Computed values

Task: estimate the CCSD(T)//ωB97X-D3(BJ) result for gaseous RhCl2(NH2) (name: amidodichlororhodium) (remark: not checked against measurements; a ground state's spin is unsure).
Answer: IE_v 9.33 eV, electron affinity (vertical) 2.03 eV and adiabatic EA 3.01 eV

Q: What does CCSD(T)//ωB97X-D3(BJ) give for gaseous GaMe(OH) (name: hydroxo(methyl)gallium) (remark: not checked against measurements)?
A: The IE_v is 7.72 eV, the adiabatic ionisation energy is 6.74 eV, the electron affinity (vertical) is 1.06 eV, the adiabatic EA is 1.40 eV and the E(neutral) − E(anion) at the anion's equilibrium geometry is 1.65 eV.

Task: estimate the ωB97X-D3(BJ) result for gaseous TiH4 (name: titanium tetrahydride).
Answer: distance from central Ti to ligand H 1.690 angstrom and θ(H–Ti–H) 109 degrees

Task: estimate the rev-vdW-DF2//r²SCAN+rVV10 result for the reaction SiHCl3(g) → SiHCl2* + Cl* (dissociative adsorption) at the two atoms of one dimer (bare Si and bare Si) on otherwise H-covered Si0.75Ge0.25(001)-2×1, strained to the lattice of Si (−1.0%) (2.36 nm² cell) (remark: r2SCAN+rVV10 missed its lab check on barriers; one random arrangement of the alloy).
Answer: activation barrier relative to the adsorbed state 0.21 eV, TS energy vs. separated reactants -0.14 eV, reverse activation energy 2.08 eV and energetic span δE, max(Ej − Ei) with state j after state i 0.21 eV

Task: estimate the LAK + Landauer transport result for the asymmetric 34.3° tilt grain boundary about [110], (-6 6 5)/(1 -1 -3) in fcc Cu (remark: the same calculation in r2SCAN missed its lab check; may depend on the cell's size).
Answer: Sharvin-corrected specific resistance 0.184 fΩ m², average reflection probability R for electrons incident from the (6̄ 6 5) grain 16.2 %, average reflection probability R for electrons incident from the (1 1̄ 3̄) grain 18.0 % and area-normalized Landauer conductance 0.9302 ×10¹⁵ S/m²

Task: estimate the transition-state theory on rev-vdW-DF2//r²SCAN+rVV10 result for the reaction Hf(OtBu)4 → Hf(OtBu)3* + OtBu* (Hf(OtBu)4 = tetrakis(tert-butoxo)hafnium) at a full inhibitor layer of butanal (bound by butanal → C4H7O* + ½ H2; 4.0 per nm²) on bare W(110) (1.48 nm² cell, gas at 10 Pa) (remark: not checked against measurements; from a constrained structure, not a true saddle; with estimated vibrations).
Answer: log10[k(250 °C)/s⁻¹] for the adsorbed precursor state reacting -43.6

Q: What does LAK + defect scattering theory give for off-center La on Si's site in LaSi2 (I41/amd) (remark: not checked against measurements)?
A: The orientationally averaged specific residual resistivity (dilute limit) is 32.6 μΩ cm per at.%.

Q: What does ωB97M-V//r²SCAN+rVV10 give for the reaction OH* + MeSH → SMe* + H2O (MeSH = methanethiol) on a-SiO₂ (4.1 OH/nm²) (supercell area of 1.45 nm²) (remark: r2SCAN+rVV10 missed its lab check on barriers; one patch of a glass that a learned potential made; the adsorbed and transition states count from slightly different forms of the surface; the reference surface relaxed to a lower form; the slab has a lower form)?
A: The activation energy from the adsorbed state is 2.00 eV.

Q: What does HSE06 give for a hydrogen interstitial in β-silicon nitride (total magnetic moment 1 μB for q = 0 and 0 μB for q = -1, metastable configuration at q = -1) (remark: one charge is never the lowest (negative U); such energies were too low in their lab check)?
A: The vertical emission energy for radiative electron capture at charge state 0 is 1.36 eV, the optical ionization energy (vertical) for electron detrapping from charge -1 is 5.02 eV, the vertical luminescence energy for valence-band hole capture, initial defect charge -1 is 0.75 eV and the vertical optical transition energy for hole ionization at q = 0 is 4.41 eV.

Q: What does r2SCAN give for carbon (Fd3̄m, no. 227) (uniaxial strain εzz, z ⊥ (110), εxx = εyy = εxy = 0) (remark: past the first instability in r2SCAN)?
A: The dilatation at 21% applied strain in tension is 21.0 %, the dilatation at 24% applied strain in tension is 24.0 %, the dilatation at 27% applied strain in tension is 27.0 % and the dilatation at 30% applied strain in tension is 30.0 %.

Task: estimate the rev-vdW-DF2 result for indium adatom on free-standing single-layer phosphorene (remark: depends on the cell's size; a carrier spreads over the cell; such values missed their lab check).
Answer: (0/+) CTL above the VBM 0.37 eV, (0/+) CTL below the CBM 0.41 eV and (+1/0) transition level referenced to vacuum -4.78 eV

Q: What does r2SCAN give for an unsupported (111) film with a thickness of 1.18 nm, made of scandium trialuminide (Pm3̄m, no. 221) (5 layers of atoms, upper face decorated with ordered hydrogen adatoms at an areal density of 3.5 nm⁻²)?
A: The H height above the topmost atom of the film is 0.89 angstrom, the smallest H adatom–Al nearest-neighbour separation is 1.88 angstrom and the smallest H adatom–Sc nearest-neighbour separation is 2.03 angstrom.

Task: estimate the binary-encounter-Bethe (BEB) theory on Hartree-Fock orbitals with an ωB97M-V threshold result for gaseous WF6 (name: tungsten hexafluoride) (remark: not checked against measurements; Hartree-Fock's electronic state may differ from DFT's).
Answer: total electron ionization cross section at 20 eV 0.404 Å², total electron ionization cross section at 30 eV 2.88 Å², total electron ionization cross section at 50 eV 6.05 Å², total electron ionization cross section at 70 eV 7.59 Å², total electron ionization cross section at 100 eV 8.51 Å² and total electron ionization cross section at 200 eV 8.25 Å²

Task: estimate the HSE06 on r²SCAN geometries result for a Zn atom (bonded to 4 O; 3.82 Å from the defect) at interstitial H (charge -1; as a hydroxyl; nearest metals In at 2.6 Å, In at 2.6 Å, Ga at 2.7 Å, Zn at 2.8 Å and In at 3.1 Å) in amorphous indium gallium zinc oxide with an atomic ratio of In:Ga:Zn = 3:1:2 (remark: such values missed their lab check; a learned potential made the glass; it may ionize in a larger cell; metals trap two of the electrons, and in HSE06 such forms are almost never as stable as charge +1).
Answer: ⁶⁷Zn C_Q 21.7 MHz

Q: What does RPBE//rev-vdW-DF2 give for an adlayer of SiH3 on Si-terminated ZrSi2(021) (axes c < a < b) (0.92 nm² cell) (remark: not checked against measurements; at best metastable in rev-vdW-DF2)?
A: The average formation energy per adsorbate with respect to SiH₄ and H₂ gases, 8.7 adsorbates/nm² is 0.34 eV and the average formation energy per adsorbate with respect to SiH₄ and H₂ gases, 9.8 adsorbates/nm² is 0.55 eV.

Q: What does rev-vdW-DF2 give for the reaction cyclo[CCCHCHCHCH]* → CHCHCHCHCC* on Si-terminated tetragonal WSi2(112) (remark: the surface itself rearranges)?
A: The C–C distance at the transition state (breaking bond) is 2.20 angstrom, the TS imaginary mode frequency with a frozen slab (absolute value) is 293 cm-1, the net atomic Bader charges summed over the adsorbate in the transition state is -2.53 e and the ZPE correction to the forward barrier is -0.12 eV.